Calculated properties

TaRu₄Al₃ in Im3̄m, compare: mixture; GGA-PBEsol; volume V from the PBE functional revised for solids (PBEsol): 13.78 Å3/atom; E_f (PBEsol): -0.658 eV atom⁻¹